First-principles data

| crystal | symmetry | case | functional | remark | result |
|---|---|---|---|---|---|
| RuOF4* dissociation to RuF4* + O* on Al/Ru(0001) with 13.8 Al atoms/nm² | - | lateral cell area: 1.02 nm² | RPBE//rev-vdW-DF2 | no saddle, as the path falls straight to the products; further bonds break past the saddle; the top lies below the separated reactants or products | energy of the proposed path's top relative to the gas-phase reactant -6.42 eV |
| interstitial O near the interface of amorphous Al2O3 on amorphous In3GaZn2O8 | - | 1.3 Å into the amorphous Al2O3 from interface 1, bonded to 2 O at charge +2, bonded to 3 Al at charge -2 | TASK | one site in one model; a metastable level in HSE06; the glass itself may hold the carrier; includes a wider rearrangement of the stack; the defect moves or rebonds away from this site; not converged with the cell's size; its depth differs with its charge; the same calculation in HSE06 missed its lab check | transition level above valence band of amorphous In3GaZn2O8 (0/-1) 0.50 eV |
| titanium aluminide | P4/mmm | L1_0 structure, uniaxial compression along [110], other stresses relaxed | DFT (PBEsol) | past the first instability in r2SCAN | true compressive stress (at 26% compressive strain) 115.3 GPa; true compressive stress (at 28% compressive strain) 141.6 GPa; true compressive stress (at 30% compressive strain) 173.0 GPa |
| gaseous RuF3(NH2) | - | name: amidotrifluororuthenium | G0W0@ωB97X-D3(BJ)//ωB97X-D3(BJ) | not checked against measurements; a ground state's spin is unsure | binding energy of occupied level 7 (counted from the highest, with levels of like energy grouped) 13.3 eV; binding energy of occupied level 8 (counted from the highest, with levels of like energy grouped) 13.4 eV; binding energy of occupied level 9 (counted from the highest, with levels of like energy grouped) 13.7 eV; binding energy of occupied level 10 (counted from the highest, with levels of like energy grouped) 13.9 eV; binding energy of occupied level 11 (counted from the highest, with levels of like energy grouped) 14.5 eV; binding energy of occupied level 12 (counted from the highest, with levels of like energy grouped) 14.5 eV |
| H-terminated 2×1 diamond(100) surface (one H per dimer atom) carrying 4.0 adsorbed HCl per nm² | - | reaction HCl(g) → HCl(surface, split or whole), A = 1.01 nm² per surface cell | RPBE//r2SCAN+rVV10 | r2SCAN+rVV10 missed its lab check on metals; a rebuilt layer, which a real surface needn't reach | mean reaction energy (from zero up to this coverage) 0.44 eV; mean reaction energy (from 3.0 per nm² up to this coverage) -0.02 eV |
| neodymium-doped ZrO2, antipolar orthorhombic phase (Pbca), 6.25% of cation sites doped, 1.56% of oxygen sites vacant as compensation | - | on a (001) polar-phase template at -2% epitaxial strain, in its own energetically favored orientation, one Zr30Nd2O63 quasirandom configuration | r2SCAN+rVV10 | not checked against measurements | shortest edge of the pseudocubic cell 4.982 Å; middle edge of the pseudocubic cell 5.189 Å; longest edge of the pseudocubic cell 5.293 Å |
| amorphous mixed oxide of indium, gallium and zinc in the atomic proportions 3:2:1 | - | Ga atom (bonded to 5 O; 3.89 Å from the defect) at an O vacancy holding one H (charge -1; as H on metal; the missing O was bonded to 1 In, 1 Ga and 1 Zn; nearest metals In at 1.9 Å, Ga at 2.0 Å, Zn at 2.4 Å, In at 2.5 Å and Ga at 3.0 Å) | DFT (r2SCAN) | such values missed their lab check; a learned potential made the glass; it may ionize in a larger cell; metals trap two of the electrons, and in HSE06 such forms are almost never as stable as charge +1; includes a lasting rearrangement of the glass | quadrupole coupling C_Q of ⁷¹Ga -22.2 MHz; field-gradient asymmetry η 0.31 |
| 4H-silicon carbide | - | (O_C–Ga_Si) defect complex, 4H polytype, charge 0, spin 1/2, on the hexagonal site of Si and the quasi-cubic site of C, about C1 symmetry, nucleus: O with 2 Si at 1.76 Å and 1 Ga at 2.15 Å, part of the defect, 2.45 Å from the atom with the most spin | DD-PBE0 on HSE06 geometries | - | isotropic ¹⁷O hyperfine coupling a -241 MHz; axial ¹⁷O hyperfine coupling b (A∥ = a + 2b) -7.00 MHz; net spin on the atom (in its Voronoi cell) 0.096 electrons |